r2SCAN gives AlCu₂YGe (I4mm) a principal EFG component Vzz at the Y site of 1.97 ×10²¹ V/m², an EFG asymmetry (Y) of 0.00, a principal EFG component Vzz at the Cu site of 1.74 ×10²¹ V/m², an EFG asymmetry (Cu) of 0.06, a Cu quadrupolar coupling magnitude of 9.25 MHz and a highest zero-field quadrupole resonance frequency of the Cu nuclei of 4.63 MHz.
r2SCAN gives GaPdNi₃La (P2/m) a principal EFG component Vzz at the La site of 8.94 ×10²¹ V/m², an EFG asymmetry (La) of 0.29, a La quadrupolar coupling magnitude of 44.5 MHz, a highest zero-field quadrupole resonance frequency of the La nuclei of 9.46 MHz, a principal EFG component Vzz at the Pd site of -11.1 ×10²¹ V/m² and an EFG asymmetry (Pd) of 0.79.
r2SCAN gives Ga₂Sc₆CN (Fm3̄m) a principal EFG component Vzz at the Sc site of -9.69 ×10²¹ V/m², an EFG asymmetry (Sc) of 0.00, a Sc quadrupolar coupling magnitude of 51.5 MHz, a highest zero-field quadrupole resonance frequency of the Sc nuclei of 11.0 MHz, a principal EFG component Vzz at the Ga site of 0.00 ×10²¹ V/m² and a principal EFG component Vzz at the C site of 0.00 ×10²¹ V/m².
r2SCAN+rVV10 gives PdSrBa (P3m1) a principal EFG component Vzz at the Ba site of -2.28 ×10²¹ V/m², an EFG asymmetry (Ba) of 0.00, a Ba quadrupolar coupling magnitude of 13.0 MHz, a highest zero-field quadrupole resonance frequency of the Ba nuclei of 6.51 MHz, a principal EFG component Vzz at the Sr site of 0.65 ×10²¹ V/m² and an EFG asymmetry (Sr) of 0.00.